Calculated properties

We ran DFT-r2SCAN on Sr2Pd5Si4 [No. 64] and found that its volume-normalised absorption cross-section of a small spherical particle in water over 400–700 nm is 24 μm²/μm³ and its volume-normalised absorption cross-section of a small spherical particle in water over 700–1350 nm is 7.9 μm²/μm³.

When PtCu2Zn4 [No. 139] is calculated with DFT-r2SCAN, the volume-normalised absorption cross-section of a small spherical particle in water over 400–700 nm is 21 μm²/μm³ and the volume-normalised absorption cross-section of a small spherical particle in water over 700–1350 nm is 4.3 μm²/μm³.

When Ba2LaIr [R3m] is calculated with DFT-r2SCAN, the volume-normalised absorption cross-section of a small spherical particle in water over 400–700 nm is 23 μm²/μm³ and the volume-normalised absorption cross-section of a small spherical particle in water over 700–1350 nm is 8.8 μm²/μm³.

When ScZrMnCo3 [R3m] is calculated with DFT-r2SCAN, the volume-normalised absorption cross-section of a small spherical particle in water over 400–700 nm is 12 μm²/μm³ and the volume-normalised absorption cross-section of a small spherical particle in water over 700–1350 nm is 4.1 μm²/μm³.